Simulation summary

r²SCAN+D4 predicts that ordered In0.25Ga0.75Te0.25Se0.75 (P3m1, trigonal) (+2% uniaxial deformation along [11-20]) has a computed band gap of 0.2 eV.

HSE06@PBE gives AlAsO4 (P3121) (+1.6% uniaxial strain along [0001], other dimensions held) a computed min. direct gap of 5.700 eV.